formula  symmetry  case  method  result
ZrMn4In  F-43m  Sc-for-Zr substitution, substituted fraction x = 1/4  r²SCAN  average DOS within approximately ±0.4 eV of the Fermi level 0.641 states/eV per atom; spin polarization near EF -11.57 %; cell spin magnetic moment 53.41 μ_B; highest spin magnetic moment among all atomic sites 3.716 μ_B
Mg5Y  R32  neutral vacant Mg site (next to 10 Mg and 2 Y), cell size N_atoms = 24  LDA  average DOS within approximately ±0.4 eV of the Fermi level 0.596 states/eV per atom
V4Mo3  R-3m  neutral Mo vacancy (next to 8 V), 28-atom cell  HSE  average DOS within approximately ±0.4 eV of the Fermi level 0.738 states/eV per atom
ordered Zr0.25Ti0.75PtSi  Pm  neutral vacant Pt site (site 3 of 4), cell size N_atoms = 24  HSE  average DOS within approximately ±0.4 eV of the Fermi level 0.267 states/eV per atom
Mg5Rh4Ga2  P-1  neutral vacant Rh site (11-fold site), cell size N_atoms = 33  HSE  average DOS within approximately ±0.4 eV of the Fermi level 0.231 states/eV per atom
Ti4Mo2Si5  C2/c  Ge-for-Si substitution (next to 4 Mo, 3 Si and 3 Ti), substituted fraction x = 1/20  TM  average DOS within approximately ±0.4 eV of the Fermi level 0.498 states/eV per atom
PtPd3Se8  C2/m  -  r²SCAN  average DOS within approximately ±0.4 eV of the Fermi level 0.344 states/eV per atom
ScMoNi6  Pmm2  Cr-for-Mo substitution, substituted fraction x = 1/4  r2SCAN+rVV10  average DOS within approximately ±0.4 eV of the Fermi level 0.857 states/eV per atom; spin polarization near EF 4.68 %; cell spin magnetic moment 3.449 μ_B; highest spin magnetic moment among all atomic sites 2.675 μ_B
NbWS3Te  Pm  neutral antisite Nb on the W sublattice, cell size N_atoms = 36  HSE06+D3(BJ)  average DOS within approximately ±0.4 eV of the Fermi level 0.313 states/eV per atom
AuAg2  P-62m  Pd substituting for Au (site 1 of 2), 1 in 9  r²SCAN  average DOS within approximately ±0.4 eV of the Fermi level 0.269 states/eV per atom
ScIrAu2  P4/mmm  -  LDA  average DOS within approximately ±0.4 eV of the Fermi level 0.197 states/eV per atom
Sr2Cu4Ga3Sn  P-4m2  neutral vacant Cu site (site 3 of 3), cell size N_atoms = 30  r²SCAN  average DOS within approximately ±0.4 eV of the Fermi level 0.439 states/eV per atom